Calculated properties

1. Hg2TeS [P-4m2]: HSE06 (remark: doubtful: it includes the strain energy of another functional's geometry) energy relative to the composition-weighted average of HgTe and HgS in their F-43m forms 32.86 meV per atom